Computed values

We ran hybrid DFT (HSE06) on the (V$_{\mathrm{Al}}$–Ga$_{\mathrm{Al}}$) defect complex in corundum (Al$_{2}$O$_{3}$) (charge 0, spin 3/2, about C1 symmetry, nucleus: O with 3 Al at 1.85 to 2.06 Å and 1 Ga at 2.05 Å, 2.34 Å from the atom with the most spin) (remark: a state with opposed spins is lower; the ground state is unsure) and found that its principal ¹⁷O hyperfine value (smallest in size) is -2.45 MHz, its principal ¹⁷O hyperfine value (middle in size) is -2.55 MHz, its principal ¹⁷O hyperfine value (largest in size) is -26.7 MHz and its core-polarization part of the isotropic ¹⁷O hyperfine coupling is 6.63 MHz.
We ran rev-vdW-DF2 on an ordered monolayer of the carboxylic acid C3H6O2 (R-COOH → RCOO* + H*, R = ethyl, H* on a surface anion) on bare SnO$_{2}$(110) in the rutile structure (molecules packed at 4.66 per nm², 2 to a cell) (remark: sensitive to the slab's thickness; not every molecule is bonded to the surface; protons moved, so the layer isn't quite the equation's product) and found that its mean number of bonds to the surface is 1 per molecule and its mean bond length from the molecule's O to the surface's Sn is 2.17 Å.
When a Cl atom (bonded to Zn of the surface) of the adsorbed product of the step O-SnCl3* + H2O → O-SnCl2(OH)* + HCl (earlier: SnCl4 binds at O-H and loses Cl as HCl) on hydroxylated wurtzite ZnO(0001) surface with 5.6 OH per nm² in bridge sites (adsorbed at a surface density of 0.92 × 10¹⁴ per cm²) is calculated with r2SCAN ΔSCF on r2SCAN+rVV10 geometries (remark: not checked against measurements; the slab has an unscreened polarization field; the product may have lower forms), the core-level Cl 2p3/2 binding-energy shift (relative to Cl bonded to Sn in gaseous SnCl4) is -4.81 eV, the initial-state part of the Cl 2p3/2 shift (relative to Cl bonded to Sn in gaseous SnCl4) is -3.43 eV and the final-state (screening) part of the Cl 2p3/2 shift (relative to Cl bonded to Sn in gaseous SnCl4) is -1.38 eV.
We ran HSE06 ΔSCF on r2SCAN+rVV10 geometries on a C atom (bonded to 3 H and O) of intact adsorbed MeOH on hydroxylated m-HfO$_{2}$(001) at a bridging OH coverage of 7.6 nm⁻² (adsorbed at a surface density of 0.95 × 10¹⁴ per cm²) (remark: not checked against measurements) and found that its core-level C 1s binding-energy shift (relative to C bonded to 3 H and O in gaseous MeOH) is -0.30 eV.
We ran HISS on a gallium dangling bond bonded to three N with Ge substituted for the gallium atom, near the interface of Si$_{3}$N$_{4}$ on the polar faces of GaN (0.6 Å from the Si$_{3}$N$_{4}$/Ga-face GaN(0001) interface (interface 1), on the GaN side) (remark: one site in one model; the same calculation in HSE06 missed its lab check) and found that its transition level above valence band of GaN (+2/+1) is 1.38 eV and its transition level above valence band of GaN (+1/0) is 1.87 eV.
When a near-interface V_In in a pseudomorphic In$_{0.5}$Ga$_{0.5}$As/InP(001) heterostructure (z = 0.8 Å into InP, with z = 0 at interface 1, site surrounded by 2 As and 2 P nearest neighbours) is calculated with hybrid DFT (HSE06) (remark: one site in one model; a metastable level; the defect moves or rebonds away from this site; this method missed its lab check), the transition level above valence band of In0.5Ga0.5As (+3/+2) is 0.21 eV, the transition level below conduction band of In0.5Ga0.5As (+3/+2) is 0.30 eV, the transition level above valence band of InP (+3/+2) is 0.68 eV and the transition level below conduction band of InP (+3/+2) is 0.64 eV.
When the dissociation of adsorbed CH$_{3}$CH$_{2}$OH into adsorbed CH$_{2}$CH$_{2}$OH and H on F-precovered Ru(0001) (11.8 F atoms per nm²) (1.02 nm² surface supercell) is calculated with harmonic transition-state theory on r2SCAN+rVV10//rev-vdW-DF2 (remark: the same calculation in rev-vdW-DF2 missed its lab check on clean surfaces' barriers; the barrier may be too high, as the path starts above the reactants' lowest state; any barrier to entering the layer is left out), the log10 of the reaction probability per collision from the gas (300 °C, if the layer doesn't block it) is -4.5.
We ran DFT-PBEsol on an isolated Ru adatom on a pseudomorphic Pd monolayer on Cu(100) (remark: not checked against measurements; the adatom is metastable, as it's lower once it enters or rearranges the surface; the adatom is partly embedded, or the surface buckles under it; probably depends on the cell's size; the added element's arrangement is assumed) and found that its barrier for exchange with a surface atom is 0.464 eV.